First-principles data

wurtzite GaN with Mg on 16.7% of the cation sites and Sn on 16.7% of the cation sites, stress-free, one quasi-random Ga32Mg8Sn8N48 cell, single domain
functional: LDA
remark: not checked against measurements
elastic constant C11: 303 GPa
elastic constant C12: 124 GPa
elastic constant C13: 97 GPa
elastic constant C33: 318 GPa
elastic constant C44: 79 GPa

polar orthorhombic (Pca21) ZrO₂ with N on 3.12% of the anion sites and Cl on 3.12% of the anion sites, fully relaxed Zr₃₂O₆₀N₂Cl₂ supercell, single-domain, x_1 along the long axis and x_3 along P, with P referenced to fluorite
functional: r2SCAN+rVV10
remark: not checked against measurements
elastic constant C11: 363 GPa
elastic constant C22: 363 GPa
elastic constant C33: 359 GPa
elastic constant C23: 121 GPa
elastic constant C13: 101 GPa
elastic constant C12: 140 GPa

polar orthorhombic (Pca21) Hf0.5Zr0.5O2 with Ca on 6.25% of the cation sites and Ta on 12.5% of the cation sites, stress-free, one quasi-random Hf13Zr13Ta4Ca2O64 cell, single domain, axis 1 the long one and 3 along the polarization as counted from fluorite
functional: PBEsol
remark: not checked against measurements
elastic constant C11: 351 GPa
elastic constant C22: 366 GPa
elastic constant C33: 352 GPa
elastic constant C23: 124 GPa
elastic constant C13: 108 GPa
elastic constant C12: 139 GPa

polar orthorhombic (Pca21) HfO2 with Y on 12.5% of the cation sites, Ge on 6.25% of the cation sites and compensating vacancies on 3.12% of the O sites, stress-free, one quasi-random Hf26Y4Ge2O62 cell, single domain, axis 1 the long one and 3 along the polarization as counted from fluorite
functional: r2SCAN
remark: not checked against measurements
elastic constant C11: 318 GPa
elastic constant C22: 370 GPa
elastic constant C33: 365 GPa
elastic constant C23: 118 GPa
elastic constant C13: 95 GPa
elastic constant C12: 119 GPa

polar orthorhombic (Pca21) HfO2 with Y on 3.12% of the cation sites and F on 1.56% of the anion sites, stress-free, one quasi-random Hf31YO63F cell, single domain, axis 1 the long one and 3 along the polarization as counted from fluorite
functional: PBEsol
remark: not checked against measurements
elastic constant C11: 386 GPa
elastic constant C22: 394 GPa
elastic constant C33: 385 GPa
elastic constant C23: 131 GPa
elastic constant C13: 117 GPa
elastic constant C12: 152 GPa

Pca21-phase Hf₀.₅Zr₀.₅O₂ with magnesium on 3.12% of its cation sites, 1.56% of its O sites vacant to compensate and a further 1.56% vacant without compensation, unstressed, one Zr₁₆Hf₁₅MgO₆₂ special quasi-random structure, single-domain, long axis labelled 1, positive 3 along the polarization relative to the fluorite parent phase
functional: LDA
remark: not checked against measurements
elastic constant C11: 388 GPa
elastic constant C22: 394 GPa
elastic constant C33: 383 GPa
elastic constant C23: 134 GPa
elastic constant C13: 128 GPa
elastic constant C12: 159 GPa

wurtzite GaN with Ca on 16.7% of the cation sites and Zr on 16.7% of the cation sites, (0001) film at -2% biaxial strain, one quasi-random Ga32Ca8Zr8N48 cell, single domain
functional: r2SCAN
remark: not checked against measurements
elastic constant C11: 250 GPa
elastic constant C12: 130 GPa
elastic constant C13: 115 GPa
elastic constant C33: 255 GPa
elastic constant C44: 54 GPa